First-principles data

Co3Ga in P63/mmc / DFT (r2SCAN) / magnetic moment 1.25 μB per atom
NaPb2Se3 in Immm / DFT (r2SCAN) / magnetic moment 0.00 μB per atom
AlSiTe₃ in P3̄1m / vdW-DF3-opt2 / magnetic moment 0.00 μB per atom
Mo2Fe3As in P63/mmc / DFT (r2SCAN) / magnetic moment 0.00 μB per atom
NaTl₂VO₄ in P2₁/m / r²SCAN+rVV10 / magnetic moment 0.00 μB per atom
Rb3WN3 in C2/m / DFT-PBE / magnetic moment 0.00 μB per atom
CsCrO₂ in Pna2₁ / r²SCAN+U / magnetic moment 0.75 μB per atom
W₄CoOs in I422 / DFT (r2SCAN) / magnetic moment 0.00 μB per atom
Co₄I₃Br₉ in P1 / r²SCAN+rVV10 (remark: the magnetic order is undecided) / magnetic moment 0.75 μB per atom
LaMg₂Ni in Cmcm / DFT (r2SCAN) / magnetic moment 0.00 μB per atom
K3TbSe3 in R3m / DFT-PBE (remark: 4f moments left out) / magnetic moment 0.00 μB per atom
K₂Cr₂O₅ in C2/m / r²SCAN+U / magnetic moment 0.00 μB per atom
Ba₂SrWO₆ in C2/m / DFT (r2SCAN) / magnetic moment 0.00 μB per atom
MnB₂O₄ in C2/c / r²SCAN+U / magnetic moment 0.00 μB per atom
Ti3Se2S2Cl4 in P2 / HSEsol / magnetic moment 0.00 μB per atom
K2Ca3Ge8 in P1 / DFT (r2SCAN) / magnetic moment 0.00 μB per atom
MgSnO3 in R32 / r²SCANh / magnetic moment 0.00 μB per atom
(AsH₂Cl)(PH₂Cl) in P1 / r²SCAN+D4 / magnetic moment 0.00 μB per atom
RaFeO₃ in C2/c / r²SCAN+U / magnetic moment 0.00 μB per atom
CdSb₂O₆ in P6₃/mcm / DFT-PBEsol / magnetic moment 0.00 μB per atom
Fe₃V₅O₁₂ in R3 / r²SCAN+U / magnetic moment 0.25 μB per atom
Cr(OH)Br₂·H₂O in Cm / r²SCAN+U+rVV10 / magnetic moment 0.38 μB per atom
ErOs₂Si₂ in I4/mmm / DFT-PBE (remark: 4f moments left out) / magnetic moment 0.00 μB per atom
Tm₃ScO₆ in R3̄ / DFT-PBE (remark: 4f moments left out) / magnetic moment 0.00 μB per atom
RbTaS3 in P63/mmc / HSEsol / magnetic moment 0.00 μB per atom
Cr₂MnSi₆ in Fmmm / DFT (r2SCAN) / magnetic moment 0.00 μB per atom
Ac₄Cu₃IrO₁₂ in C2/m / DFT (r2SCAN) / magnetic moment 0.20 μB per atom
Tl₂GdO₂Cl in P3̄m1 / r²SCAN+rVV10 / magnetic moment 0.00 μB per atom
α-LiSiON / DFT-PBE / magnetic moment 0.00 μB per atom
Zr2FeP2 in P63/mmc / DFT (r2SCAN) (remark: the magnetic order is undecided) / magnetic moment 0.34 μB per atom
MoOI₃ in P4₂/mnm / r²SCAN+rVV10 / magnetic moment 0.00 μB per atom
BaZnSiS₄ in Ama2 / r²SCAN+rVV10 / magnetic moment 0.00 μB per atom